FeRhPtAl (space group Pmmm, no. 47), 3 GPa
functional: PBEsol
calculated bandgap: 0.00 eV

PdPt$_{3}$Ge$_{2}$Si$_{2}$ (space group Pm, no. 6)
functional: r2SCAN
calculated bandgap: 0.00 eV

GeSi$_{3}$ (space group P$\bar{4}$m2, no. 115)
functional: r2SCAN
calculated bandgap: 0.55 eV

NbMn$_{2}$Al (space group Fm$\bar{3}$m, no. 225), (001) in-plane biaxial strain of -0.5%
functional: LDA
calculated bandgap: 0.00 eV